DFT results

compound; space group; method; result
Gd2PbO2; I4/mmm; DFT (r2SCAN); DOS at the Fermi level (SOC included) 0.31 per eV per atom
ZnCrTa; R-3m; DFT (r2SCAN); "DOS at the Fermi level (SOC included) 0.56 per eV per atom; E_coh with spin-orbit coupling 4.16 eV atom⁻¹"
Ti2PdPtIn2; P-6m2; DFT (r2SCAN); DOS at the Fermi level (SOC included) 0.50 per eV per atom
HfRh6Ga; P4/mmm; DFT (r2SCAN); DOS at the Fermi level (SOC included) 0.77 per eV per atom
W2Ta5Ti; I4/mmm; DFT (r2SCAN); "DOS at the Fermi level (SOC included) 1.14 per eV per atom; E_coh with spin-orbit coupling 7.20 eV atom⁻¹"
OsRuEuP2; I-4m2; DFT (r2SCAN); DOS at the Fermi level (SOC included) 0.51 per eV per atom
Pt6RhCo5; Immm; DFT (r2SCAN); "DOS at the Fermi level (SOC included) 0.57 per eV per atom; E_coh with spin-orbit coupling 5.06 eV atom⁻¹"
Sr2NaTeO6; P21/c; DFT (r2SCAN); DOS at the Fermi level (SOC included) 0.36 per eV per atom
SnSr2GeSe5; Cmc21; r²SCAN+rVV10; DOS at the Fermi level (SOC included) 0.17 per eV per atom
GaPt3Pd4; C2/m; DFT (r2SCAN); DOS at the Fermi level (SOC included) 1.08 per eV per atom
AmCuS2; P21/c; DFT (r2SCAN); DOS at the Fermi level (SOC included) 0.79 per eV per atom
AgPt2Mg3; Cmmm; DFT (r2SCAN); DOS at the Fermi level (SOC included) 0.28 per eV per atom
Ir4Sc3P4; Immm; DFT (r2SCAN); "DOS at the Fermi level (SOC included) 0.35 per eV per atom; E_coh with spin-orbit coupling 5.75 eV atom⁻¹"
Cs2TlMnCl6; Fm-3m; r²SCAN+U+rVV10; DOS at the Fermi level (SOC included) 0.16 per eV per atom
PtAlGe; F-43m; DFT (r2SCAN); DOS at the Fermi level (SOC included) 0.32 per eV per atom
Sn2Pd4LaBa; P-6m2; DFT (r2SCAN); DOS at the Fermi level (SOC included) 0.62 per eV per atom
IrLaSi2; R-3m; DFT (r2SCAN); "DOS at the Fermi level (SOC included) 0.36 per eV per atom; E_coh with spin-orbit coupling 5.87 eV atom⁻¹"
Au2P2S6; C2/m; r²SCAN+rVV10; DOS at the Fermi level (SOC included) 0.13 per eV per atom
SnGa2Ti5; I4/mcm; DFT (r2SCAN); DOS at the Fermi level (SOC included) 0.67 per eV per atom
AlY6Te2; P-62m; r²SCAN+rVV10; DOS at the Fermi level (SOC included) 0.76 per eV per atom
PdHg2Na3O6; C2/m; DFT (r2SCAN); DOS at the Fermi level (SOC included) 0.18 per eV per atom
TlHg3; Pm-3m; DFT (r2SCAN); DOS at the Fermi level (SOC included) 0.30 per eV per atom
GaAu6Hf2; C2/m; DFT (r2SCAN); DOS at the Fermi level (SOC included) 0.26 per eV per atom
Sn2In8Pd; C2/m; DFT (r2SCAN); DOS at the Fermi level (SOC included) 0.39 per eV per atom
SrPd2SnBi; P4/nmm; DFT (r2SCAN); DOS at the Fermi level (SOC included) 0.52 per eV per atom
Cs2Tl3Sb; C2/c; DFT (r2SCAN); DOS at the Fermi level (SOC included) 0.31 per eV per atom
Sn3Pd4LaSr2; P-4m2; DFT (r2SCAN); DOS at the Fermi level (SOC included) 0.49 per eV per atom
Au2AgMg; Fm-3m; DFT (r2SCAN); DOS at the Fermi level (SOC included) 0.27 per eV per atom
Ir4MgSc5; P4/mmm; DFT (r2SCAN); "DOS at the Fermi level (SOC included) 0.37 per eV per atom; E_coh with spin-orbit coupling 5.64 eV atom⁻¹"
Sn2FeLa6; Fm-3m; DFT (r2SCAN); DOS at the Fermi level (SOC included) 0.66 per eV per atom
Bi6Rh7Ca4; Im-3m; DFT (r2SCAN); DOS at the Fermi level (SOC included) 0.37 per eV per atom
CuPtLaCa; F-43m; DFT (r2SCAN); "DOS at the Fermi level (SOC included) 0.62 per eV per atom; E_coh with spin-orbit coupling 4.34 eV atom⁻¹"